DFT results

## monoclinic HfO$_2$ [P2$_1$/c], interstitial Ti atom (Ti$_\text{i}$), charge state -1, total spin 1/2, approximate point group C1
HSE06 results
total spin-up minus spin-down population of the Hf atoms: 0.32 electrons
total spin-up minus spin-down population of the O atoms: 0.21 electrons
total spin-up minus spin-down population of the Ti atoms: 0.47 electrons